{"compound": "CsTbP₄O₁₂", "space_group": "No. 4", "method": "r2SCAN", "electron effective mass m* [m0]": 0.56}